Simulation summary

When ScSb (#194) is calculated with DFT-PBEsol, the room-temperature resistivity is 18 uOhm cm. We ran DFT-r2SCAN on Li2ThN2 (#164) (temperature: 300, carriers: holes, doping: 19) and found that its AMSET-calculated p-type mobility at 300 K along the axis with the second-highest mobility is 61 cm2/V·s, its AMSET-calculated mobility at 300 K for a hole concentration of 10¹⁹ cm⁻³ is 57 cm2/V·s, its AMSET electrical conductivity at 300 K for a hole concentration of 10¹⁹ cm⁻³ is 92 S/cm and its ZT_max (p-type, T = 300 K, κph assumed) is 0.32. When Bi2Po3 (#164) is calculated with DFT-HSE06, the theoretical band gap is 0.2 eV. We ran r2SCAN+rVV10, averaged at 300 K on RbAg3Se2 (C2/m) and found that its average hole effective mass is 0.72 m_0. When LuTeI (#63) is calculated with r2SCAN+rVV10, the net magnetization is 0.0 μB per atom. We ran an optimally tuned hybrid (PBE-based, with a spin-orbit correction) on Na3YIn2O6 (#12) and found that its offset of the lowest direct gap above the band gap, calculated with the optimally tuned hybrid is 0.22 eV. When YScAu2Si2 (#187) is calculated with DFT-r2SCAN, the E_form is -0.9 eV/atom. When MgGeN2 (#26) is calculated with DFT-r2SCAN, the net magnetization is 0.0 μB per atom. When LiF (rock-salt, Fm-3m) is measured, the formation enthalpy is -146.3 kcal/mol. We ran DFT-r2SCAN on wurtzite LiF and found that its E_form is -3.1 eV/atom. We ran BSE on r2SCAN on wurtzite-derived BeSiN2 and found that its linear dichroism in Be K-edge XAS is 3.5 Mb and its energy of the first Be K-edge peak below the conduction band minimum (BSE) is 0.6 eV. We ran DFT-r2SCAN on LaCuSe2 (#14) and found that its net magnetization is 0.0 μB per atom. We ran DFT-PBEsol on rock salt LaSe and found that its lowest principal resistivity ρ_min at 300 K (phonon scattering only) is 17.37 uOhm cm, its ratio of the resistivity along the least conductive direction to that along the most conductive is 1.00, its ρph(77 K) from Ziman's resistivity formula is 3.36 uOhm cm, its relative temperature coefficient of the electron-phonon resistivity, d(ln ρ)/dT, at 300 K is 0.348 % per K, its electron momentum relaxation time at 300 K (Drude model) is 9.3 fs and its Drude plasma frequency ωp from PBEsol is 5.50 eV. We ran DFT-r2SCAN on LuOI (#129) and found that its ε∞ is 4.52. We ran DFT-r2SCAN on Ta4NiB (#124) and found that its current spin polarization P (majority minus minority) is 0.0 %, its minimum plasma energy ħω_p over all directions is 2.29 eV, its maximum directional plasma frequency ωp,max is 3.20 eV, its bulk resistivity times mean free path, ρ0λ is 23.7 10⁻¹⁶ Ω m², its minimum ρλ over the transport axes is 16.9 10⁻¹⁶ Ω m² and its resistivity times electron mean free path along the axis where the product is largest is 29.8 10⁻¹⁶ Ω m². Experimentally, CaSi (Cmcm) has a density of 2.39 g/cm³ (orthorhombic, 298 K). We ran DFT-PBE on CrB-type CaSi (Cmcm) and found that its density is 2.38 g/cm^3, its energy above the convex hull of competing phases is -62 meV per atom, its crystal binding energy relative to isolated atoms is 3.78 eV/atom and its density of states at the Fermi level is 0.46 per eV per atom. We ran r2SCAN+rVV10 on Li2MgSnSe4 (#121) and found that its net magnetization is 0.0 μB per atom.